Simulation summary

PET-OMAD-S (machine-learned potential) predicts that Y2Sc4AlN7 [Imm2] (+1% uniaxial strain along [100]) has an energy relative to the unstrained cell of 1.276 meV/atom and a uniaxial stress, positive in tension of 3.463 GPa.
PET-OMAD-S (machine-learned potential) predicts that Sr2Ca2As2O [Cmm2] (-1% biaxial strain in the (100) plane) has an energy relative to the unstrained cell of 1.762 meV/atom and a mean in-plane stress, positive in tension of -1.172 GPa.
PET-OMat-S+D3(BJ) (machine-learned potential) gives orthorhombic CsAuTe (cesium gold telluride) [Pmma] (biaxially strained by -1.2% in the (001) plane) an energy relative to the unstrained cell of 0.550 meV/atom and a mean in-plane stress, positive in tension of -0.191 GPa.
PBEsol gives trigonal Co2Cu intermetallic [P-3m1] (biaxially strained by +2% in the (0001) plane, cell otherwise fixed) (remark: doubtful) an energy relative to the unstrained cell of 12.45 meV/atom.
PBE+D3(BJ) gives trigonal Bi6TeSe5 [P3m1] (biaxially strained by -0.5% in the (0001) plane) an energy relative to the unstrained cell of 0.374 meV/atom and a mean in-plane stress, positive in tension of -0.394 GPa.
PBEsol predicts that rhombohedral ordered Sn0.125Ge0.125Si0.75 [R3m] (biaxially strained by +1.2% in the (0001) plane) has an energy relative to the unstrained cell of 3.548 meV/atom and a mean in-plane stress, positive in tension of 2.131 GPa.
PET-MAD-S 1.6 (machine-learned potential) gives Ni3Al5 [P4/mmm] (-1% biaxial strain in the (001) plane) an energy relative to the unstrained cell of 0.583 meV/atom and a mean in-plane stress, positive in tension of -0.782 GPa.
MACE-MPA-0 (machine-learned potential) gives tetragonal perovskite SrRuO3 [I4/mcm] (uniaxial strain ε = +1.2% along [110]) an energy relative to the unstrained cell of 0.832 meV/atom and a uniaxial stress, positive in tension of 1.747 GPa.
rigid-ion Morse (force field) gives orthorhombic ordered Zr0.5Ti0.5O2 [Cmmm] (biaxially strained by +1.6% in the (100) plane) an energy relative to the unstrained cell of 8.466 meV/atom and a mean in-plane stress, positive in tension of 7.102 GPa.
PET-MAD-S 1.6 (machine-learned potential) predicts that rhombohedral GaAlAsSb [R3m] (biaxially strained by -1.5% in the (0001) plane) has an energy relative to the unstrained cell of 4.849 meV/atom and a mean in-plane stress, positive in tension of -2.056 GPa.
revPBE+D3(BJ) gives 1T-SnSe2 [P-3m1] (+2.4% biaxial strain in the (0001) plane, other dimensions held) an energy relative to the unstrained cell of 11.60 meV/atom and a mean in-plane stress, positive in tension of 3.008 GPa.
GFN1-xTB (tight binding) gives monoclinic ordered Ge0.5Si2.5N4 [Pm] (uniaxial strain ε = +2% along [010]) an energy relative to the unstrained cell of 4.321 meV/atom and a uniaxial stress, positive in tension of 6.014 GPa.
CHGNet 0.3.0 (machine-learned potential) predicts that SrAl4O7 [C2/c] (-3.6% uniaxial strain along [100], other dimensions held) has an energy relative to the unstrained cell of 7.567 meV/atom and a uniaxial stress, positive in tension of -5.259 GPa.
PET-MAD-S 1.6 (machine-learned potential) predicts that SnGeSi2O8 [Imm2] (+1% uniaxial strain along [010]) has an energy relative to the unstrained cell of 1.237 meV/atom and a uniaxial stress, positive in tension of 4.218 GPa.
MACE-MPA-0 (machine-learned potential) gives PbFCl-type ZrOS (+3% [110] uniaxial strain, lateral dimensions fixed) an energy relative to the unstrained cell of 9.270 meV/atom and a uniaxial stress, positive in tension of 6.766 GPa.
PET-OMat-S (machine-learned potential) gives MnP-type PdSi (biaxially strained by +4.5% in the (010) plane, cell otherwise fixed) an energy relative to the unstrained cell of 53.93 meV/atom and a mean in-plane stress, positive in tension of 11.46 GPa.
PET-OMat-S (machine-learned potential) predicts that hexagonal CuSe (biaxially strained by -0.8% in the (0001) plane) has an energy relative to the unstrained cell of 1.520 meV/atom and a mean in-plane stress, positive in tension of -1.528 GPa.
PET-OMat-S+D3(BJ) (machine-learned potential) predicts that hexagonal WS2 (tungsten sulfide) [P6_3/mmc] (biaxially strained by +2% in the (0001) plane) has an energy relative to the unstrained cell of 11.61 meV/atom and a mean in-plane stress, positive in tension of 5.146 GPa.
PBE+D3(BJ) gives rhombohedral BiSb7Te12 [R3m] (biaxially strained by -1% in the (0001) plane) an energy relative to the unstrained cell of 1.434 meV/atom and a mean in-plane stress, positive in tension of -0.722 GPa.
rVV10 gives monoclinic Ge2Sb4SeTe7 [Cm] (uniaxial strain ε = -2.4% along [010]) an energy relative to the unstrained cell of 3.082 meV/atom and a uniaxial stress, positive in tension of -1.289 GPa.
GFN1-xTB (tight binding) gives Nb4S3Se5 [P3m1] (-1.5% biaxial strain in the (0001) plane) an energy relative to the unstrained cell of 2.483 meV/atom and a mean in-plane stress, positive in tension of -1.910 GPa.
MACE-MPA-0 (machine-learned potential) gives tetragonal Sr2HfZrO6 (strontium hafnium zirconium oxide) [I4/m] (biaxially strained by +0.8% in the (001) plane) an energy relative to the unstrained cell of 1.558 meV/atom and a mean in-plane stress, positive in tension of 2.180 GPa.
SevenNet-l3i5 (machine-learned potential) predicts that monoclinic Ta3WSi2 (tantalum tungsten silicide) [C2] (+1.2% shear deformation between [001] and [010]) has an energy relative to the unstrained cell of 0.642 meV/atom and a shear stress of 1.085 GPa.
PBE gives orthorhombic ordered Ta0.5Nb0.5P [Imm2] (biaxially strained by +1.6% in the (001) plane) an energy relative to the unstrained cell of 9.261 meV/atom and a mean in-plane stress, positive in tension of 5.656 GPa.
GFN1-xTB (tight binding) predicts that trigonal In6SbAs2P3 [P31m] (biaxially strained by -1% in the (0001) plane) has an energy relative to the unstrained cell of 1.744 meV/atom and a mean in-plane stress, positive in tension of -0.988 GPa.
EAM (force field) gives monoclinic CoCu intermetallic [C2/m] (+3.38% shear deformation between [001] and [010]) an energy relative to the unstrained cell of 2.296 meV/atom and a shear stress of 1.887 GPa.
PET-MAD-S 1.6 (machine-learned potential) gives orthorhombic TiVGe4 (titanium vanadium germanide) [F222] (uniaxial strain ε = +1.6% along [100]) an energy relative to the unstrained cell of 1.718 meV/atom and a uniaxial stress, positive in tension of 2.224 GPa.
LDA gives ZnCdHg2S2Te2 [P3m1] (-1% biaxial strain in the (0001) plane) an energy relative to the unstrained cell of 1.785 meV/atom and a mean in-plane stress, positive in tension of -0.974 GPa.
PET-OMAD-S (machine-learned potential) predicts that cubic LiTl2InF6 (lithium thallium indium fluoride) [Fm-3m] (uniaxial strain ε = +2% along [001]) has an energy relative to the unstrained cell of 0.482 meV/atom and a uniaxial stress, positive in tension of 0.505 GPa.
MACE-MPA-0 (machine-learned potential) gives tetragonal BaMnSb2 (barium manganese antimonide) [I4/mmm] (biaxially strained by +2% in the (001) plane) an energy relative to the unstrained cell of 4.470 meV/atom and a mean in-plane stress, positive in tension of 1.126 GPa.
PBEsol gives CuAu-I-type GaSb0.5As0.5 (biaxially strained by -1.6% in the (100) plane) an energy relative to the unstrained cell of 5.290 meV/atom and a mean in-plane stress, positive in tension of -2.050 GPa.
MACE-MPA-0 (machine-learned potential) predicts that BaSrSb4O12 [P2/m] (+2.25% uniaxial strain along [100], other dimensions held) has an energy relative to the unstrained cell of 5.097 meV/atom and a uniaxial stress, positive in tension of 4.560 GPa.